Calculated properties

compound  space group  theory  formation energy [eV/atom]
rhombohedral GaZnCuBa  R3m  DFT-r2SCAN  -0.28